Calculated properties

According to r2SCAN+D3(BJ), As3Se3O2 (space group I4/mmm) has a near-Fermi-level density of states (DOS, window half-width ≈ 0.4 eV) of 0.081 states/eV per atom.
At the DFT (r2SCAN) level, monoclinic Fe2Pt2Pd5 (space group C2/m) (ferromagnetically ordered) shows a near-Fermi-level density of states (DOS, window half-width ≈ 0.4 eV) of 0.738 states/eV per atom, a spin polarization around the Fermi energy of -30.07 % and a largest on-site spin moment of 3.408 μ_B.
At the DFT (PBEsol) level, Ir7NiGe4 (space group C2/m) shows a near-Fermi-level density of states (DOS, window half-width ≈ 0.4 eV) of 0.597 states/eV per atom.
At the DFT (PBEsol) level, TiNi3Ge2 (space group P63/mmc) (-2.4% uniaxial strain along [0001], other dimensions held) shows a near-Fermi-level density of states (DOS, window half-width ≈ 0.4 eV) of 0.677 states/eV per atom, a strain energy of 6.910 meV/atom and an applied uniaxial stress (σ > 0 for tension) of -7.245 GPa.
According to hybrid DFT (HSE06), orthorhombic Ni2Si (space group Pnma) (+2% axial strain in the [010] direction) has a near-Fermi-level density of states (DOS, window half-width ≈ 0.4 eV) of 0.270 states/eV per atom.
According to DFT (PBEsol), orthorhombic BeCu2PbSe4 (space group Fmm2) has a near-Fermi-level density of states (DOS, window half-width ≈ 0.4 eV) of 0.446 states/eV per atom.
At the r2SCAN+rVV10 level, triclinic Zr2Ti2Fe2As3 (space group P1) shows a near-Fermi-level density of states (DOS, window half-width ≈ 0.4 eV) of 0.602 states/eV per atom.
At the hybrid DFT (HSE06) level, NaLaNiCuAs2 (space group P-6m2) (+0.8% biaxial strain in the (0001) plane) shows a near-Fermi-level density of states (DOS, window half-width ≈ 0.4 eV) of 0.306 states/eV per atom, a strain energy of 1.567 meV/atom and a mean in-plane stress (negative in compression) of 1.512 GPa.
At the PBEsol+SOC level, tetragonal UCu4Al8 (space group I4/mmm) shows a near-Fermi-level density of states (DOS, window half-width ≈ 0.4 eV) of 0.652 states/eV per atom, a largest on-site spin moment of 1.990 μ_B and a highest atom-resolved orbital moment m_L in absolute value of 2.585 μ_B.
According to DFT (PBEsol), orthorhombic IrCo5Ni (space group Cmmm) (ε_biax = +2% in the (100) plane) has a near-Fermi-level density of states (DOS, window half-width ≈ 0.4 eV) of 1.268 states/eV per atom, a spin polarization around the Fermi energy of -37.35 %, a largest on-site spin moment of 1.716 μ_B, a strain energy of 7.823 meV/atom and a mean in-plane stress (negative in compression) of 5.436 GPa.
At the HISS level, monoclinic ordered NbMo2.5W2.5 (space group P2/c) shows a near-Fermi-level density of states (DOS, window half-width ≈ 0.4 eV) of 0.330 states/eV per atom.
According to DFT (LDA), BaLa5S8 (space group I-4) has a near-Fermi-level density of states (DOS, window half-width ≈ 0.4 eV) of 0.637 states/eV per atom.